Simulation summary

1. amorphous InGaZnO4, Zn atom (neighbours O at 1.94, 1.95 and 2.02 Å; H at 1.66 Å; nearest metal Zn at 2.93 Å; 1.66 Å from the defect) at an O vacancy holding two H (charge 0; as two H on metals; the missing O was bonded to 3 In and 1 Zn; nearest metals In at 2.1 Å, In at 2.3 Å, Zn at 2.3 Å, In at 2.4 Å and Zn at 2.9 Å): r2SCAN ΔSCF (remark: not checked against measurements; a learned potential made the glass; includes a lasting rearrangement of the glass) zinc 2p core-level binding energy minus its mean value in the film without defects 0.16 eV